Simulation summary

stannic pyrophosphate in P$\bar{1}$ by DFT-r2SCAN => elastic constant (C24) 6.1 GPa, elastic constant (C25) 0.3 GPa, elastic constant (C26) 15.2 GPa, elastic constant (C34) -6.2 GPa, elastic constant (C35) 9.1 GPa, elastic constant (C36) 7.5 GPa